Simulation summary

## PdCoFeV (No. 47)
r²SCAN results
remark: doubtful
bulk modulus: 163 GPa